DFT results

4H-SiC (P6₃mc, hexagonal), vacancy-Mg pair (V_C–Mg_Si), 4H polytype, charge -1, Cs symmetry, atom: the defect's Mg, with 3 C as neighbours by r²SCAN -> on-site force constant (stiffest axis, with all other atoms held) 13.6 eV/Å², on-site force constant (middle axis, with all other atoms held) 11.7 eV/Å², on-site force constant (softest axis, with all other atoms held) 6.40 eV/Å²